{"compound": "SiO₂/GaN structure with polar interfaces", "system": "O vacancy with added H (charge +3; 1.6 Å into the amorphous SiO2 from the interface at the Ga face (0001) of GaN; nearest its centre are H at 0.0 Å, O at 1.0 Å and O at 1.9 Å) in a stack", "method": "PBEsol on HSE06 geometries", "remark": "atoms' shifts narrowly missed their lab check; one small model of the interface; atoms move off their sites; the passivant doesn't stay bonded at the defect", "initial-state O 1s core-level shift (CLS) in binding energy due to the defect for a single atom at 3.4 Å from its centre (higher in value of 2 inequivalent sites there) [eV]": 1.89, "defect-induced initial-state Ga 2p CLS of a single atom at 3.4 Å from the centre of the defect [eV]": 1.03, "defect-induced initial-state N 1s CLS of a single atom at 3.6 Å from the centre of the defect [eV]": 1.24, "defect-induced initial-state O 1s CLS of a single atom at 3.6 Å from the centre of the defect [eV]": 1.44}
{"compound": "HfO₂ on InGaZn₄O₇ (both amorphous)", "system": "O vacancy with added 2 H (charge +2; 1.4 Å into the amorphous InGaZn4O7 from the interface; nearest its centre are H at 1.2 Å, H at 1.7 Å and O at 2.0 Å) in a stack", "method": "PBEsol on HSE06 geometries", "remark": "atoms' shifts narrowly missed their lab check; one small model of the interface; includes a wider rearrangement of the stack; atoms move off their sites", "initial-state O 1s core-level shift (CLS) in binding energy due to the defect for a single atom at 4.2 Å from its centre (higher in value of 2 inequivalent sites there) [eV]": 0.38}